Simulation summary

r2SCAN+rVV10 gives ScSnSbS5 in P21/m a density of 3.93 g cm⁻³, a decomposition energy (negative if stable) of 31 meV per atom and a cohesive energy of 4.19 eV per atom.
DFT (r2SCAN) gives Ba1 N3 Sn1 V1 in P2_1/c, no. 14 a density of 5.49 g cm⁻³ and a cohesive energy of 4.85 eV per atom.
r2SCAN+rVV10 predicts that Ir1 Se6 Sn1 Te1 in C2/m, no. 12 has a density of 6.80 g cm⁻³, a decomposition energy (negative if stable) of 16 meV per atom, a cohesive energy of 3.59 eV per atom and a D(E_F) of 0.25 per eV per atom.
r2SCAN+rVV10 gives Ga1 Rh1 Sb3 Y1 in C2/m, no. 12 a density of 7.49 g cm⁻³, a decomposition energy (negative if stable) of 235 meV per atom, a cohesive energy of 4.14 eV per atom and a D(E_F) of 0.44 per eV per atom.
DFT (r2SCAN) gives Hf1 Si6 in Pmn2_1, no. 31 a density of 4.26 g cm⁻³, a decomposition energy (negative if stable) of 231 meV per atom, a cohesive energy of 4.92 eV per atom and a D(E_F) of 0.25 per eV per atom.
r2SCAN+rVV10 gives Co3 In2 P4 in Pmc2_1, no. 26 a density of 6.43 g cm⁻³, a decomposition energy (negative if stable) of 181 meV per atom, a cohesive energy of 4.08 eV per atom and a D(E_F) of 0.39 per eV per atom.
DFT (r2SCAN) predicts that Tc1 W4 in I4/mmm, no. 139 has a density of 17.72 g cm⁻³, a cohesive energy of 7.58 eV per atom and a D(E_F) of 0.755 per eV per atom.
DFT (r2SCAN) gives Au1 Fe1 S4 Sr2 in Pmm2, no. 25 a density of 4.59 g cm⁻³, a decomposition energy (negative if stable) of 77 meV per atom and a cohesive energy of 4.29 eV per atom.
r2SCAN+U+rVV10 predicts that I6 In1 Ni1 Tl1 in P-1, no. 2 has a density of 5.13 g cm⁻³ and a decomposition energy (negative if stable) of 31 meV per atom.
DFT (r2SCAN) gives Ga2 Mn2 Th1 in I4/mmm, no. 139 a density of 8.32 g cm⁻³, a decomposition energy (negative if stable) of -29 meV per atom, a cohesive energy of 4.09 eV per atom and a D(E_F) of 0.42 per eV per atom.
DFT (r2SCAN) gives Si6 Sn1 in P-1, no. 2 a density of 3.11 g cm⁻³, a decomposition energy (negative if stable) of 59 meV per atom and a cohesive energy of 4.41 eV per atom.
r2SCAN+rVV10 predicts that NbCo2As3 in Pnma has a density of 8.18 g cm⁻³ and a D(E_F) of 0.64 per eV per atom.
r2SCAN+U predicts that Fe1 O12 Ti5 in F222, no. 22 has a density of 3.94 g cm⁻³ and a decomposition energy (negative if stable) of 61 meV per atom.
r2SCAN+U gives Fe4 In5 Mo6 Na1 O32 in P1, no. 1 a density of 4.96 g cm⁻³ and a decomposition energy (negative if stable) of 67 meV per atom.
DFT (r2SCAN) gives Be1 N2 Si1 in Pmc2_1, no. 26 a density of 3.26 g cm⁻³, a decomposition energy (negative if stable) of -139 meV per atom and a cohesive energy of 5.91 eV per atom. As measured, Be1 N2 Si1 (wurtzite, P63mc) has a density of 3.24 g/cm³ (X-ray density).
DFT (r2SCAN) gives WMnCo2 in Fm-3m a density of 11.69 g cm⁻³, a decomposition energy (negative if stable) of 42 meV per atom, a cohesive energy of 5.23 eV per atom and a D(E_F) of 0.27 per eV per atom.
DFT (r2SCAN) gives Ge1 O2 Ti2 in Pmmn, no. 59 a density of 5.70 g cm⁻³, a decomposition energy (negative if stable) of 74 meV per atom, a cohesive energy of 6.01 eV per atom and a D(E_F) of 0.33 per eV per atom.
r2SCAN+U predicts that Mg1 O2 V1 in I4_1/amd, no. 141 has a density of 4.58 g cm⁻³ and a decomposition energy (negative if stable) of 9 meV per atom.
DFT (r2SCAN) gives Ag1 In1 Mg2 S4 in Cm, no. 8 a density of 3.52 g cm⁻³, a decomposition energy (negative if stable) of 37 meV per atom and a cohesive energy of 3.65 eV per atom.
DFT (r2SCAN) gives Al4 Ca3 O18 Sr3 Te2 in P321, no. 150 a density of 5.16 g cm⁻³, a decomposition energy (negative if stable) of 72 meV per atom and a cohesive energy of 5.50 eV per atom.
r2SCAN+rVV10 predicts that Cu1 La4 O1 P4 in C2/m, no. 12 has a density of 5.44 g cm⁻³, a decomposition energy (negative if stable) of 85 meV per atom, a cohesive energy of 5.63 eV per atom and a D(E_F) of 0.03 per eV per atom.
DFT (r2SCAN) predicts that Ba1 K2 O4 in I4/mmm, no. 139 has a density of 2.66 g cm⁻³, a decomposition energy (negative if stable) of 1155 meV per atom and a cohesive energy of 2.57 eV per atom.
DFT (r2SCAN) gives Ag2 Ba1 Mn1 O6 in P-1, no. 2 a density of 5.76 g cm⁻³, a decomposition energy (negative if stable) of 67 meV per atom and a cohesive energy of 4.12 eV per atom.
r2SCAN+rVV10 predicts that Ni1 Te5 Zn3 in P3, no. 143 has a density of 6.19 g cm⁻³, a decomposition energy (negative if stable) of 39 meV per atom, a cohesive energy of 2.90 eV per atom and a D(E_F) of 0.21 per eV per atom.